Simulation summary

Ca8AuBi5 in I-4 | DFT-HSE06 | calculated width of the largest electronic gap close to E_F 0.828 eV | calculated electronic gap between occupied and empty levels 0.828 eV
ordered Ta0.25Nb0.75Mo in Pmmm, neutral molybdenum-site vacancy (next to 6 Nb and 2 Ta), 32-atom cell | DFT-PBEsol | electronic DOS in a window of about ±0.4 eV centered on the Fermi energy 0.779 states/eV per atom
MgYPd (001) in Pnma, 17.1 Å film | DFT-HSE06 | work function Φ 3.1 eV
Zn2VO4 in Fd-3m | DFT-PBEsol | E_form -1.8 eV/atom
CaZnPH (11-20) in P63mc, 6.0 Å film | HISS | calculated E_gap 2.2 eV
Mo4WAl in C2/m | DFT-r2SCAN | electronic DOS in a window of about ±0.4 eV centered on the Fermi energy 0.543 states/eV per atom
MgNiSi (110) in Pnma, 10.1 Å film | HSEsol (remark: doubtful: it includes the strain energy of another functional's geometry) | specific surface energy 1.9 J m-2
TaNiGa in P31m, gallium-site tin, 1 in 9 | SG4 (remark: doubtful: it includes the strain energy of another functional's geometry) | substitution energy 1.0 eV